DFT results

| Formula | Symmetry | System | Method | Specific surface energy [J/m^2] |
|---|---|---|---|---|
| NbMg2N3 | Cc | (131) face | DFT-r2SCAN | 1.3 |